* Mg6Te5Se (C2/m): vdW-DF2 cell volume per atom 27.5 Å3/atom
* HfTaV2C4 (C2/m), +3% uniaxial strain along [100]: r2SCAN cell volume per atom 10.5 Å3/atom